DFT results

HSE06+D3(BJ) predicts that S1 Se7 Sn3 Ti1 [Pm] (-2.4% biaxial (001) strain at constant perpendicular cell length) has a DOS within ~0.4 eV of E$_F$ of 0.169 states/eV per atom.
vdW-DF-cx predicts that Nb1 Ni12 Sb2 Zr1 [I4/mmm] has a DOS within ~0.4 eV of E$_F$ of 0.596 states/eV per atom.
TM predicts that C4 Cr1 Mo2 W1 [Pmm2] (Pmm2 atomic arrangement with 67% mixed pairs) has a DOS within ~0.4 eV of E$_F$ of 0.253 states/eV per atom.
DFT-LDA gives C2 N5 Nb7 [Immm] (+2% biaxial strain parallel to (010)) a DOS within ~0.4 eV of E$_F$ of 0.434 states/eV per atom.
DFT (PBEsol) predicts that Al3 Co2 Fe2 Si1 [P4/mmm] (P4/mmm atomic arrangement with 25% mixed pairs) has a DOS within ~0.4 eV of E$_F$ of 0.586 states/eV per atom, a spin polarization near the Fermi level of -20.95 %, a max. atomic spin moment m$_s$ of 0.498 Bohr magnetons and an energy measured from that of the P4/mmm ordering with an unlike-pair fraction of 8% of -17.50 meV/atom.
r2SCAN+D3(BJ) predicts that Hf2 Nb1 S8 Zr1 [P3m1] (under uniaxial strain of +0.8% in the [1$\bar{1}$00] direction) has a DOS within ~0.4 eV of E$_F$ of 0.214 states/eV per atom, a strain energy per atom of 0.572 meV/atom and a uniaxial stress (tension positive) of 1.149 GPa.
DFT (PBEsol) predicts that Sc6Fe3Zn3BC2 [C2/m] has a DOS within ~0.4 eV of E$_F$ of 0.494 states/eV per atom.
DFT (PBEsol) gives Ti6CrOsRu4 [Immm] a DOS within ~0.4 eV of E$_F$ of 0.614 states/eV per atom, a spin polarization near the Fermi level of -8.26 % and a max. atomic spin moment m$_s$ of 0.288 Bohr magnetons.
HSE12s gives Zr2IrCo [R-3m] a DOS within ~0.4 eV of E$_F$ of 0.381 states/eV per atom and a max. atomic spin moment m$_s$ of 1.990 Bohr magnetons.
DFT-LDA gives As2 In3 N1 [P3m1] (P = 3 GPa) a DOS within ~0.4 eV of E$_F$ of 0.121 states/eV per atom.
DFT (PBEsol) gives Ta16AlGa [C2/m] (at 2.5 GPa) a DOS within ~0.4 eV of E$_F$ of 0.932 states/eV per atom.
v2-sregTM gives As1 Co2 Ni9 [P4/mmm] (-2.4% biaxial (001) strain at constant perpendicular cell length) a DOS within ~0.4 eV of E$_F$ of 1.034 states/eV per atom, a spin polarization near the Fermi level of -59.34 % and a max. atomic spin moment m$_s$ of 1.798 Bohr magnetons.
WC gives Co3 Mo2 Si1 [P6$_3$/mmc] a DOS within ~0.4 eV of E$_F$ of 1.154 states/eV per atom.
DFT (PBEsol) predicts that B2 Ca1 La1 Ni6 Pt2 [P6/mmm] (-2% biaxial strain parallel to (0001)) has a DOS within ~0.4 eV of E$_F$ of 0.429 states/eV per atom, a strain energy per atom of 11.14 meV/atom and a mean in-plane stress σ$_∥$ (positive = tensile) of -6.914 GPa.
BEEF-vdW predicts that Mo1 Nb1 Se1 Te3 [P$\bar{6}$m2] has a DOS within ~0.4 eV of E$_F$ of 0.621 states/eV per atom.
rev-vdW-DF2 gives Ti2Pt3S3Se7 [P3m1] (+5.4% shear strain between [11-20] and [1-100]) a DOS within ~0.4 eV of E$_F$ of 0.325 states/eV per atom, a strain energy per atom of 9.090 meV/atom and a tangential stress of 2.607 GPa.
WC predicts that Hf1 Nb2 O8 W1 [Cmmm] has a DOS within ~0.4 eV of E$_F$ of 0.487 states/eV per atom.
DFT (PBEsol) gives Al3 C1 Nb5 [P6$_3$/mcm] a DOS within ~0.4 eV of E$_F$ of 0.558 states/eV per atom.
MS-B86bl predicts that Co1 Ni9 Pt2 [P4/mmm] has a DOS within ~0.4 eV of E$_F$ of 1.105 states/eV per atom, a spin polarization near the Fermi level of -61.91 % and a max. atomic spin moment m$_s$ of 1.965 Bohr magnetons.
mBEEF gives S7 Se1 Sn2 Ta2 [P3m1] a DOS within ~0.4 eV of E$_F$ of 0.298 states/eV per atom.
mBEEF predicts that Cu2 La3 O7 [I4/mmm] (at the lattice parameters of La$_3$Pd$_2$O$_7$) has a DOS within ~0.4 eV of E$_F$ of 0.213 states/eV per atom.
GAM gives FeNi9Zn2 [P4/mmm] (-3% biaxial strain in the (001) plane) a DOS within ~0.4 eV of E$_F$ of 0.989 states/eV per atom, a spin polarization near the Fermi level of -55.83 % and a max. atomic spin moment m$_s$ of 2.972 Bohr magnetons.
r2SCAN meta-GGA predicts that Al2 N2 Ti3 V1 [P$\bar{3}$m1] has a DOS within ~0.4 eV of E$_F$ of 0.463 states/eV per atom.
WC predicts that Au3 V1 [Pm$\bar{3}$m] (up-up-down-down spin configuration) has a DOS within ~0.4 eV of E$_F$ of 1.244 states/eV per atom, a max. atomic spin moment m$_s$ of 2.443 Bohr magnetons and a total energy difference ΔE relative to the FM-initialised state of 148.9 meV per V atom.
DFT (PBEsol) predicts that O7 Pb1 Pr2 Sc2 [I4/mmm] has a DOS within ~0.4 eV of E$_F$ of 0.981 states/eV per atom, a spin polarization near the Fermi level of 97.49 % and a max. atomic spin moment m$_s$ of 1.872 Bohr magnetons.
r2SCAN meta-GGA gives Ti4PtNiAl6 [Imm2] (+1% biaxial strain in the (001) plane, other dimensions held) a DOS within ~0.4 eV of E$_F$ of 0.672 states/eV per atom, a strain energy per atom of 2.982 meV/atom and a mean in-plane stress σ$_∥$ (positive = tensile) of 3.027 GPa.
rev-vdW-DF2 gives Hf3ZrS5Te3 [P3m1] a DOS within ~0.4 eV of E$_F$ of 0.285 states/eV per atom.
r2SCAN+rVV10 gives Au1 Pb3 Pd12 [P4/mmm] a DOS within ~0.4 eV of E$_F$ of 0.699 states/eV per atom.
HSE06 hybrid DFT gives Mg2CdSnSe4 [Pmm2] a DOS within ~0.4 eV of E$_F$ of 0.055 states/eV per atom.
DFT (PBEsol) gives NbRu3O8 [C2/m] (at 20 GPa) a DOS within ~0.4 eV of E$_F$ of 0.658 states/eV per atom.
DFT (PBEsol) predicts that Mo2 Nb3 Rh1 [Cmmm] has a DOS within ~0.4 eV of E$_F$ of 0.695 states/eV per atom.
r2SCAN meta-GGA gives Ir4 Mo1 Ni2 W5 [Cm] (+2.4% biaxial (001) strain at constant perpendicular cell length) a DOS within ~0.4 eV of E$_F$ of 0.767 states/eV per atom and a mean in-plane stress σ$_∥$ (positive = tensile) of 14.48 GPa.